Computed values

Within revTPSS, Sn_P in ordered BeGe0.5Si0.5P2 (I-4, tetragonal) (1 in every 16 substituted) (remark: doubtful: it includes the strain energy of another functional's geometry) is found to have a substitutional energy of 2.23 eV.